Calculated properties

Calculations on VIr3 (P63/mmc) with DFT (r2SCAN) yield an E_f of -0.5 eV/atom.

With MACE-MPA-0 (machine-learned potential), we obtain for PdPt3Te8 (R-3) a second-order elastic constant C44 of 27.23 GPa, a highest zone-center phonon frequency of the computed cell of 133.4 1/cm, a Poisson's ratio (Hill) of 0.341, a polycrystalline longitudinal sound velocity of 3.313 km s⁻¹, a polycrystalline transverse sound velocity of 1.627 km s⁻¹ and a Debye temperature (elastic) of 185.7 K.

With AK13, we obtain for carbon at the oxygen position (next to 3 Al) in calcium titanate-type MgAl₂O₄ (with 4.17% carbon) a total magnetization of the cell of 1.996 μ_B and a highest spin magnetic moment among all atomic sites of 0.808 μ_B.

With DFT (r2SCAN), we obtain for magnesium at the copper position (site 1 of 2) in barium copper oxide BaCu₃O₄ (Cmmm, orthorhombic) (1/12 substitution) (remark: doubtful) a ΔE_sub of -3.3 eV.

Calculations on the (10-10) surface of SnAs (P63/mmc) (10.3 Å film) with PBEsol+D3(BJ) yield a calculated band gap Eg of 0.0 eV.

With DFT-PBEsol, we obtain for a neutral zirconium-on-silicon antisite defect (site 2 of 3) in zirconium platinum nickel silicide Zr₂PtNi₃Si₄ (P4̄m2, tetragonal) (40 atoms per supercell, pure elements as reference) a defect formation enthalpy ΔHf of 2.3 eV.

Calculations on the (101̄0) facet of Pt-Ag compound PtAg₅ (P6̄2m, hexagonal) (4.3 Å thick film) with BEEF-vdW yield an electronic density of states near the Fermi level (within about 0.2 eV) of 0.344 states/eV per atom.

With HISS, we obtain for the (100) facet of lanthanum ruthenium germanide LaRuGe (P4/nmm, tetragonal) (4.3 Å thick film) an E_vac − EF of 3.4 eV.

Calculations on the Y-Pt-Cu compound YPt₂Cu (I4/mmm, tetragonal) with DFT-PBEsol yield an average volume per atom of 16 Å³ per atom.

Calculations on the magnesium zinc sulfide MgZnS₂ (Pnma, orthorhombic) with hybrid DFT (HSE06) yield a length of lattice vector a of 6.366 Å, a lattice parameter b of 3.673 Å, a unit cell dimension c of 13.81 Å, a ρ_calc of 3.164 g/cm^3, a mean NN distance of 2.367 Å and a separation of the closest pair of atoms of 2.301 Å.

Calculations on a neutral francium vacancy in francium sodium phosphide FrNa₂P (Pmmn, orthorhombic) (32 atoms per supercell, pure elements as reference) with DFT (r2SCAN) yield a defect formation enthalpy ΔHf of 1.6 eV.

Calculations on a neutral indium-on-tellurium antisite defect (site 3 of 5) in a sheet of InSb₅Se₄Te₅ (30 atoms per supercell) with optB88-vdW (remark: doubtful) yield an E_vac − EF of 4.3 eV.